DFT results

When dicesium selenide [P63/mmc, no. 194] (at 2 GPa) is calculated with GW (G₀W₀@PBEsol), the calculated electronic band gap is 3.56 eV.